{"formula": "the reaction Al(CH3)2BrCl* → Al(CH3)2Br* + Cl* on Al-terminated Al3Ta(110)", "xc": "r²SCAN+rVV10//rev-vdW-DF2", "remark": "the same calculation in rev-vdW-DF2 missed its lab check; an earlier saddle may be higher", "activation energy from the adsorbed reactant [eV]": 0.61}
{"formula": "Si2N2O", "sg": "Cmc21", "case": "interstitial H, charge +1, atom: O with 2 Si at 1.61 to 1.66 Å, 3.6 Å from the defect", "xc": "HSE06 ΔSCF on r²SCAN geometries", "remark": "such values missed their lab check", "O 1s binding energy shift with respect to the pristine bulk [eV]": 1.05}
{"formula": "amorphous gallium zinc oxide with an atomic Ga:Zn ratio of 1:1", "case": "Ga atom (neighbours O at 1.84, 1.85, 1.89 and 1.92 Å; nearest metal Ga at 3.14 Å; 4.67 Å from the defect) at an O vacancy (charge +1; the missing O was bonded to 2 Ga and 1 Zn; nearest metals Ga at 1.9 Å, Zn at 1.9 Å, Ga at 2.5 Å, Zn at 3.0 Å and Ga at 3.4 Å)", "xc": "LAK on r²SCAN geometries", "remark": "a learned potential made the glass; this form is never the stable one in HSE06", "atomic s spin population ρs in the PAW sphere [electrons]": 0.001, "α minus β p-electron population in the atom's PAW sphere [electrons]": 0.002, "d-projected spin population within the atomic PAW sphere [electrons]": 0.001}
{"formula": "amorphous indium gallium zinc oxide with an atomic ratio of In:Ga:Zn = 3:1:2", "case": "In atom (bonded to 5 O at 2.16 to 2.36 Å), quenched sample no. 2, free of defects", "xc": "r2SCAN meta-GGA", "remark": "such values missed their lab check, which had only other elements; a learned potential made the glass", "¹¹⁵In quadrupole coupling C_Q (eQV_zz/h) [MHz]": 122, "EFG asymmetry parameter η": 0.48}
{"formula": "EtCpH adsorbed on Ir(211)", "case": "EtCpH: 1-ethylcyclopentadiene", "xc": "r²SCAN+rVV10//rev-vdW-DF2", "remark": "the same calculation in rev-vdW-DF2 missed its lab check on binding energies", "adsorption free energy in the harmonic approximation at 200 °C and 10 Pa [eV]": -2.49, "adsorption free energy in the harmonic approximation at 300 °C and 10 Pa [eV]": -2.19, "adsorption free energy in the harmonic approximation at 400 °C and 10 Pa [eV]": -1.89}
{"formula": "nitrogen incorporated in place of oxygen in an amorphous oxide of In, Ga and Zn in the atomic ratio 2:1:3", "xc": "r2SCAN meta-GGA", "remark": "a learned potential made the glass; not checked against measurements, and a related check on crystals missed", "site-to-site variation (standard deviation) of the +1/-1 defect level [eV]": 0.32, "std. dev. among sites of the +1/-1 transition energy level w.r.t. the VBM [eV]": 0.31}
{"formula": "reaction NbH3Cp2(g) + 2 SiHCl3(g) + 11/6 H2(g) → NbSi2(s) + CpH(g) + 5/3 CH3CCH(g) + 6 HCl(g)", "xc": "rev-vdW-DF2", "remark": "this method missed its lab check, putting depositions too far uphill", "electronic energy of reaction [eV]": 6.06, "Gibbs free energy of reaction at 200 °C and 1 bar partial pressure of each gas [eV]": 3.15, "Gibbs free energy of reaction at 300 °C and 1 bar partial pressure of each gas [eV]": 2.53, "Gibbs free energy of reaction at 400 °C and 1 bar partial pressure of each gas [eV]": 1.93}
{"formula": "gas-phase reaction RhCp(CO)(NCMe) → RhCp(CO) + MeCN", "case": "NCMe: acetonitrile", "xc": "PBE0-D3(BJ)", "remark": "not checked against measurements; a ground state's spin is unsure", "bond dissociation enthalpy, ΔH_298 [kJ mol⁻¹]": 136.7, "reaction entropy change at 298 K, 1 bar [J/(mol K)]": 143}
{"formula": "BH3 adsorbed on hydroxylated α-Al2O3(0001) with 15.3 × 10¹⁴ bridging OH per cm²", "case": "intact molecule, surface coverage 0.73 nm^-2", "xc": "r²SCAN+rVV10", "deformation energy of the substrate [eV]": 0.32, "adsorbate strain energy (distortion/interaction analysis) [eV]": 0.84, "interaction energy between the distorted adsorbate and distorted surface [eV]": -2.86, "dispersion component of the adsorption energy from the nonlocal correlation functional [eV]": -0.16, "zero-point energy change upon adsorption (ΔZPE) [eV]": 0.15, "top harmonic vibrational wavenumber of the adsorbate [1/cm]": 2450}
{"formula": "SiBCN (amorphous, 8 at% H, model formula Si28B24N54C8H10)", "case": "reaction Si-C + H2O → Si-OH + H-C of one molecule with one Si-C bond, one 1.82 Å Si-C bond singled out for a low TS, attacked Si center bearing 3 N and 1 C, outgoing C attached to 1 B and 2 Si with its other bonds 106° and 133° from the one that breaks", "xc": "PBE0-D3(BJ) on r²SCAN+rVV10 geometries", "remark": "the same calculation in r2SCAN+rVV10 missed its lab check on reaction energies; the glass is a bond-switching model; other bonds change too; this glass's gap and easiest reactions may be those of defects; the attacked bond doesn't fully break; counted from a lower form of the glass", "energy of the product minus that of the free molecule plus the empty glass [eV]": -0.74}
{"formula": "aqueous oxidation of the Si-Si bond of SiH2-SiH2 in the ring SiH2(SiH2)3 (a cluster model of amorphous silicon) by peracetic acid", "case": "concerted oxidation pathway, an alternative to the lowest one located, 3 additional explicit waters, etchant concentration 1 mol/L", "xc": "r²SCAN-D4/SMD//B3LYP-D4", "remark": "this method missed its lab check", "overall free-energy barrier ΔG‡ (25 °C, largest climb from the reactants or any earlier minimum) [kJ mol⁻¹]": 56.9}
{"formula": "two-atom system of uncharged Ru and Re in free space", "case": "state: lowest found, energy reference: free atoms", "xc": "scalar-relativistic PBE0", "remark": "not checked against measurements; lacks spin-orbit coupling, which matters here", "interatomic potential at 1.8 Å [eV]": -0.718, "interatomic potential at 2 Å [eV]": -1.895}
{"formula": "hexagonal YNiAl", "sg": "#189", "case": "after r2SCAN structural relaxation", "xc": "r²SCAN + spin-orbit coupling + Boltzmann transport with a constant mean free path", "remark": "the same calculation in r2SCAN missed its lab check; a component's sign depends on the scattering that is assumed; so anisotropic that a polycrystal's value can lie far from the mean", "initial slope dρ_H/dB of the ordinary Hall resistivity for B ∥ a at 295 K (negative if electron-like) [×10⁻¹⁰ m³/C]": 0.781, "ordinary weak-field Hall coefficient at 295 K with the field along the c axis (negative for electron-like carriers) [×10⁻¹⁰ m³/C]": -0.157, "orientationally averaged weak-field ordinary Hall coefficient at 295 K [×10⁻¹⁰ m³/C]": 0.468}
{"formula": "H2O on the bare NiO(100) surface", "case": "intact molecule, surface coverage 0.73 nm^-2", "xc": "r²SCAN+rVV10", "remark": "no Hubbard U", "min. d(O–Ni), adsorbate O to surface Ni [Å]": 2.11, "largest O-H bond length change upon adsorption [Å]": 0.011}
{"formula": "wet-etch step in which aqueous OH⁻ breaks the Ga-O bond of the Ga2O3 cluster model Ga(OH)2(H2O)-OGa(OH)2(H2O)", "case": "hydrolytic pathway, 1 M etchant, 3 added explicit waters", "xc": "ωB97M-V/SMD//B3LYP-D4", "remark": "this method missed its lab check; includes the metal's uptake of water; the metal may hold too few waters; forms with a further bridge, which can be much lower, were left out", "Eel(reactant complex) − Eel(separated reactants) [kJ mol⁻¹]": -149.9, "transition-state electronic energy for Ga–O bond cleavage relative to separated reactants [kJ mol⁻¹]": -121.4, "electronic energy of the post-reactive complex measured from the reactants at infinite separation [kJ mol⁻¹]": -130.6}
{"formula": "4H-carborundum", "case": "Ti in an interstitial position, total magnetization (μB): 2 for q = +2, 3 for q = +1", "xc": "HISS", "configuration coordinate displacement ΔQ for the +2/+1 transition [amu^½ Å]": 0.72, "maximum atomic displacement between charge states +2 and +1 [Å]": 0.05}
{"formula": "Ti-doped tetragonal ZrO2 (P42/nmc) with 12.5% of the cation sites substituted", "case": "in-plane lattice fixed to the polar phase's (111) plane at 0% biaxial strain, most stable orientation of this phase, one Zr28Ti4O64 special quasirandom structure", "xc": "HSE06 on r²SCAN+rVV10 geometries", "remark": "not checked against measurements; the tetragonal cell is distorted, and is tetragonal only on average", "calculated electronic band gap (counting any defect levels) [eV]": 4.86}
{"formula": "reaction Sc(CH3CH(CH2)CH3)Cp2* + H* → ScCp2* + CH3CH(CH3)CH3* on Al/Sc-terminated Al3Sc(111)", "xc": "harmonic transition-state theory on rev-vdW-DF2", "remark": "this method missed its lab check on barriers; a pose with a barely broken bond is lower", "log10 of the site-normalized forward rate constant in s⁻¹ at unit coverages, 200 °C": 3.2, "log10 of the site-normalized forward rate constant in s⁻¹ at unit coverages, 300 °C": 5.0, "log10 of the site-normalized forward rate constant in s⁻¹ at unit coverages, 400 °C": 6.3}
{"formula": "hydroxylated bixbyite Y2O3(111), with 3.1 bridging OH per nm²", "case": "reaction O-H* + MoO2Cl2 → O-MoO2Cl* + HCl (first ligand exchange), 1.94 nm² cell", "xc": "RPBE//r²SCAN+rVV10", "remark": "r2SCAN+rVV10 missed its lab check on barriers; a higher saddle may lie on the way; a lower path may exist", "Ea from the adsorbed state [eV]": 1.39, "apparent activation energy (TS relative to the separated reactants) [eV]": 0.06, "energy barrier of the reverse surface reaction, from adsorbed products [eV]": 0.53}
{"formula": "reactant complex of the gas-phase reaction Hf(CH3O)(MeCp)2(CH3) + SiH3OH → Hf(OSiH3)(MeCp)2(CH3) + CH3OH", "case": "singlet; second reactant: a molecular model of a lone silanol, in its smallest model; surface modeled: silica", "xc": "ωB97M-V//ωB97X-D3(BJ)", "remark": "not checked against measurements", "enthalpy at 298 K with respect to the infinitely separated reactants [kJ mol⁻¹]": -38.1}
{"formula": "gaseous bis(tert-butylimido)bis(dimethylamido)molybdenum (Mo(NtBu)2(NMe2)2)", "case": "Mo atom (bonded to 4 N), isolated molecule", "xc": "PBEsol ΔSCF on r²SCAN+rVV10 geometries", "remark": "its lab check passed, but lacked some of these elements; its calibration, in a metal, may not carry over; less sure for a transition metal in a compound", "Mo 3d5/2 photoelectron peak position on a vacuum-referenced binding-energy scale calibrated with one experimental line [eV]": 234.84}
{"formula": "the gas-phase dissociation SOF3 → SF3 + O", "xc": "CCSD(T)//ωB97X-D3(BJ)", "remark": "not checked against measurements", "BDE at 0 K [eV]": 3.99}
{"formula": "baddeleyite-type hafnium dioxide", "case": "As replacing O, on O bonded to 4 Hf at 2.20 Å on average, magnetization 1 μB per cell at charge +4 and 0 μB per cell at charge +3", "xc": "HISS", "remark": "it has rearranged away from the named sites; one charge is never the lowest (negative U); an unsure charge correction; this method missed its lab check", "charge-state transition level (4+/3+) referenced to the VBM [eV]": 1.96, "charge-state transition level (4+/3+) under the CBM [eV]": 4.61}
{"formula": "two-atom system of uncharged Be and Al in free space", "case": "state: lowest found, energy reference: free atoms", "xc": "scalar-relativistic PBE0", "remark": "not checked against measurements", "interatomic potential at 0.05 Å [eV]": 10732.4, "interatomic potential at 0.07 Å [eV]": 6874.7, "interatomic potential at 0.1 Å [eV]": 4113.7, "interatomic potential at 0.125 Å [eV]": 2896.1, "interatomic potential at 0.15 Å [eV]": 2134.1, "interatomic potential at 0.2 Å [eV]": 1283.2}